Calculated properties

Crystal & Case & Functional & Remark & Result \\
\hline
gas-phase reaction Re(SiH3)(CO)5 → Re(CO)5 + SiH3 & - & a collision-limit estimate on PBE0-D3(BJ) & not checked against measurements & log10 of an upper bound on the high-pressure rate constant in s⁻¹ (200 °C) -11.7; log10 of an upper bound on the high-pressure rate constant in s⁻¹ (300 °C) -6.4; log10 of an upper bound on the high-pressure rate constant in s⁻¹ (400 °C) -2.7 \\
hydroxylated rutile SnO2(110), with 4.7 terminal OH and 4.7 bridging OH per nm² & band of the O-H stretch of weakly hydrogen-bonded OH bonded to Sn (6 modes per cell), 1.3 nm² cell & rev-vdW-DF2 & not checked against measurements & infrared intensity (per cell, field normal to the surface) 59 km/mol \\
gas-phase dissociative ionization e⁻ + SiMe3(SMe) → SiMe3⁺ + SMe + 2 e⁻ & - & ωB97M-V//ωB97X-D3(BJ) & not checked against measurements & thermochemical threshold energy at 0 K 9.97 eV \\
α-cristobalite SiO2 (101) with silanol number α_OH = 4.9 nm⁻² (single silanols) & Cl atom (in Cl2HHfS; bonded to Hf; one of 2 alike) of the adsorbed product of the step O-HfCl3* + H2S → O-HfCl2(SH)* + HCl (earlier: HfCl4 binds at O-H and loses Cl as HCl), coverage 0.61 per nm² & PBEsol ΔSCF on r²SCAN+rVV10 geometries & its lab check passed, but had no case like this; the product may have lower forms & core-level Cl 2p3/2 binding energy (from the vacuum level of the adsorbate-free surface, calibrated to one measured line) 204.67 eV \\
amorphous Ga-Zn oxide (Ga:Zn = 2:1) & O atom (bonded to 3 Ga at 1.86 to 1.92 Å) (the highest in coupling of 3 such), defect-free, quenched sample 1 & HSE06 on r²SCAN geometries & such values missed their lab check; a learned potential made the glass & quadrupole coupling C_Q of ¹⁷O 6.67 MHz \\
(100)-(2×1) Si0.5Ge0.5 with one H on each dimer atom & etch step (*Ge)Ge(OH)3 + H2O(g) → *GeH + Ge(OH)4(g) (H2O breaking the last Ge-Ge back bond; once the site has reacted with 2 H2O), 1.22 nm² cell & ωB97M-V//r²SCAN+rVV10 with a CCSD(T) cluster correction & not checked against measurements; one random arrangement of the alloy & adsorption energy before reaction (negative if bound) -0.43 eV; reaction energy (from the separated reactants to the separated products) 0.22 eV; reaction energy (from the separated reactants to the adsorbed products, before desorption) -0.30 eV; desorption energy of the gaseous product 0.52 eV \\
an isolated pair of neutral Ne and Hf atoms & lowest electronic state found, relative to the separate atoms & scalar-relativistic CCSD(T) & not checked against measurements; lacks spin-orbit coupling, which matters here; less sure, as one determinant describes the pair poorly & interaction energy (0.8 Å apart) 190.6 eV; interaction energy (0.9 Å apart) 118.0 eV \\
gas-phase dissociation IrCp(C2H4)2 → IrCp(C2H4) + C2H4 & - & PBE0-D3(BJ)//ωB97X-D3(BJ) & not checked against measurements & bond dissociation energy at 0 K 2.22 eV \\
reaction Ru(Me-amd)2(CO)2* + O* → Ru(CH3NC(CH3)NCH2)(Me-amd)(CO)2* + OH* on Ru(10-15) & Me-amd: N,N'-dimethylacetamidinate & optB88-vdW//rev-vdW-DF2 & the same calculation in rev-vdW-DF2 missed its lab check & activation barrier from the separately adsorbed reactants 1.92 eV \\
amorphous InZnO_x (In/Zn = 1/3) & In atom (bonded to 5 O; to 6 O without the defect; 2.67 Å from the defect) at an O vacancy (charge +2; the missing O was bonded to 3 In and 1 Zn; nearest metals Zn at 1.7 Å, In at 2.6 Å, In at 2.7 Å, In at 2.8 Å and Zn at 3.2 Å) & r2SCAN & not checked against measurements; a learned potential made the glass; includes a lasting rearrangement of the glass; without the cell's charged background, about 0.2 eV higher per unit of positive charge; with the core hole its sign may differ & initial-state In 1s binding-energy shift (relative to its element's mean in the defect-free film) 0.17 eV; initial-state In 1s binding-energy shift (relative to the same atom without the defect) 0.06 eV \\
F in-diffusion at Al/Co-terminated CoAl(110) & 1.5 F atoms/nm², from its most stable site on the surface to that up to 2.15 Å deep & r²SCAN+rVV10 on rescaled rev-vdW-DF2 geometries & not checked against measurements; the slab may have a lower magnetic state & overall barrier (without zero-point energy) 4.39 eV \\
hydrogen-covered germanium (001) 2×1 surface & reaction H* + H* → H2(g) (recombinative desorption) at the two atoms of one dimer (Ge-H and Sn-H), 2.56 nm² cell & r²SCAN+rVV10 & this method missed its lab check on barriers; a higher saddle may lie on the way; the surface rearranged as it relaxed & activation barrier 1.81 eV; reverse barrier (from the adsorbed products) 0.84 eV \\